| formula | space group | system | functional | result |
|---|---|---|---|---|
| MgCoO2 | Cm | -0.5% (100) biaxial strain | PBE | lattice constant a 5.686 angstrom; b lattice parameter 3.258 angstrom; cell length c 5.129 angstrom; density ρ 4.028 g/cm^3; mean nearest-neighbour distance 1.955 angstrom; shortest Co nearest-neighbour distance 1.951 angstrom |
| Cu5NiF8 | R-3m | - | PBE+U | lattice constant a 6.224 angstrom; cell length c 16.29 angstrom |
| RuPb2TaO6 | Fm-3m | -2% (111) biaxial strain | PBE | lattice constant a 8.030 angstrom; density ρ 10.18 g/cm^3; mean nearest-neighbour distance 2.156 angstrom; shortest Pb nearest-neighbour distance 2.795 angstrom; maximum first-shell bond length around lead 2.923 angstrom; lattice strain Δd/d_0 of the (111) planes 2.513 % |
| ordered Ba0.5Sr0.5Pb3 | Fm-3m | - | r2SCAN | lattice constant a 10.11 angstrom; density ρ 9.426 g/cm^3; mean nearest-neighbour distance 3.576 angstrom |